| Compound | Space group | Case | Theory | Remark | Result |
|---|---|---|---|---|---|
| W₂Mo₂Te₇Se | Pm | - | r2SCAN+SOC | doubtful: it includes the strain energy of another functional's geometry | formation energy from the elements -0.22 eV atom⁻¹ |
| Sn₃Ge₄C | P3m1 | at a pressure of 6 GPa | rev-vdW-DF2 | - | computed electronic band gap 0.00 eV |
| SrSnTe₂ | R3̄m | - | DFT (PBEsol) | - | formation energy from the elements -0.96 eV atom⁻¹ |
| BaZn | Pm3̄m | - | DFT (r2SCAN) | - | average DOS within approximately ±0.2 eV of the Fermi level 0.765 states/eV per atom; ⟨v_F⟩ 6.247 10⁵ m/s; Drude plasma energy ħω_p averaged over directions 4.968 eV; orientation-averaged ρλ product 13.63 10⁻¹⁶ Ω m² |
| Ca₄Ni₃PtGa₂ | Cm | - | DFT (PBEsol) | - | longitudinal wave speed c_L in a polycrystal 4.461 km/s; polycrystalline transverse sound velocity 2.405 km/s; Debye temperature from elastic wave velocities 298.4 K |
| Zn₃Cd₂In₂S₈ | F222 | - | DFT (r2SCAN) | - | cell volume per atom 23.2 Å³ per atom |
| Pd2Tl3 | P-3m1 | - | MACE-MPA-0 (machine-learned potential) | - | formation energy from the elements -0.12 eV atom⁻¹ |
| ScTaN₂O | Pmc2₁ | constrained to the YTaN₂O lattice | DFT (r2SCAN) | - | ε_s 34.3 |